Calculated properties

Mg3Co2Ga [P4/mmm]; hybrid DFT (HSE06) (remark: doubtful: it relaxed to a cell whose proportions differ from the given one's by over 8%); lowest Γ-point phonon frequency excluding acoustic modes (imaginary reported as negative): 97.55 cm-1
Sb2O2Te [I4/mmm]; DFT (r2SCAN); heat of formation: -0.77 eV per atom